- single-layer WSi₂N₄ supported on Ti₃C₂Cl₂: r2SCAN+rVV10 work per unit area to rigidly separate the interface 0.292 J m-2, vertical distance between the monolayer and the surface 3.262 angstrom, work function Φ of the contact 4.749 eV, E_vac(with sheet) − E_vac(without sheet) -0.018 eV
- single-layer PtS₂ supported on PtTe: r2SCAN+rVV10 work per unit area to rigidly separate the interface 0.333 J m-2, vertical distance between the monolayer and the surface 3.254 angstrom, work function Φ of the contact 4.772 eV, E_vac(with sheet) − E_vac(without sheet) 0.392 eV
- single-layer PbI₂ supported on Mg(0001): r2SCAN+rVV10 work per unit area to rigidly separate the interface 0.193 J m-2, vertical distance between the monolayer and the surface 3.674 angstrom, work function Φ of the contact 3.913 eV, E_vac(with sheet) − E_vac(without sheet) -0.057 eV
- single-layer WSSe (S side down) supported on RuAl(110): r2SCAN+rVV10 work per unit area to rigidly separate the interface 1.319 J m-2, vertical distance between the monolayer and the surface 2.369 angstrom, work function Φ of the contact 4.837 eV, E_vac(with sheet) − E_vac(without sheet) -0.852 eV
- single-layer SnO supported on Bi(0001): r2SCAN+rVV10 work per unit area to rigidly separate the interface 0.319 J m-2, vertical distance between the monolayer and the surface 2.955 angstrom, work function Φ of the contact 4.128 eV, E_vac(with sheet) − E_vac(without sheet) -0.161 eV
- single-layer MoSSe (S side down) supported on Au(111): r2SCAN+rVV10 work per unit area to rigidly separate the interface 0.634 J m-2, vertical distance between the monolayer and the surface 2.848 angstrom, work function Φ of the contact 5.354 eV, E_vac(with sheet) − E_vac(without sheet) -1.198 eV
- single-layer Bi₂Te₃ supported on Re(0001): r2SCAN+rVV10 work per unit area to rigidly separate the interface 1.698 J m-2, vertical distance between the monolayer and the surface 2.411 angstrom, work function Φ of the contact 4.882 eV, E_vac(with sheet) − E_vac(without sheet) -0.506 eV
- single-layer SnSe supported on Pt₃Sn(111): r2SCAN+rVV10 (remark: the sheet didn't stay whole) work per unit area to rigidly separate the interface 1.908 J m-2, vertical distance between the monolayer and the surface 2.429 angstrom, work function Φ of the contact 5.269 eV, E_vac(with sheet) − E_vac(without sheet) -0.899 eV
- single-layer MoSSe (Se side down) supported on NbN(100): r2SCAN+rVV10 work per unit area to rigidly separate the interface 0.931 J m-2, vertical distance between the monolayer and the surface 2.881 angstrom, work function Φ of the contact 3.186 eV, E_vac(with sheet) − E_vac(without sheet) 1.535 eV
- single-layer α-In₂Se₃ (tetrahedral In down) supported on NiAl(110): r2SCAN+rVV10 work per unit area to rigidly separate the interface 0.350 J m-2, vertical distance between the monolayer and the surface 3.18 angstrom, work function Φ of the contact 4.878 eV, E_vac(with sheet) − E_vac(without sheet) 0.983 eV
- single-layer SnO supported on TaN(110): r2SCAN+rVV10 (remark: the sheet didn't stay whole) work per unit area to rigidly separate the interface 1.914 J m-2, vertical distance between the monolayer and the surface 2.488 angstrom, work function Φ of the contact 4.296 eV, E_vac(with sheet) − E_vac(without sheet) -0.395 eV
- single-layer HfS₂ supported on Zn(0001): r2SCAN+rVV10 work per unit area to rigidly separate the interface 0.438 J m-2, vertical distance between the monolayer and the surface 3.019 angstrom, work function Φ of the contact 4.432 eV, E_vac(with sheet) − E_vac(without sheet) 0.675 eV
- monolayer ZrNCl on Au(110): r2SCAN+rVV10 work per unit area to rigidly separate the interface 0.379 J m-2, vertical distance between the monolayer and the surface 2.864 angstrom, work function Φ of the contact 5.026 eV, E_vac(with sheet) − E_vac(without sheet) -0.268 eV
- monolayer MoSSe (S side down) on Ni(100): r2SCAN+rVV10 work per unit area to rigidly separate the interface 1.938 J m-2, vertical distance between the monolayer and the surface 1.921 angstrom, work function Φ of the contact 5.046 eV, E_vac(with sheet) − E_vac(without sheet) -0.754 eV
- single-layer GaSe supported on Mg(101̄0): r2SCAN+rVV10 work per unit area to rigidly separate the interface 0.336 J m-2, vertical distance between the monolayer and the surface 2.86 angstrom, work function Φ of the contact 3.698 eV, E_vac(with sheet) − E_vac(without sheet) 0.106 eV
- single-layer h-BN supported on TaS₂: r2SCAN+rVV10 work per unit area to rigidly separate the interface 0.278 J m-2, vertical distance between the monolayer and the surface 3.35 angstrom, work function Φ of the contact 6.131 eV, E_vac(with sheet) − E_vac(without sheet) -0.202 eV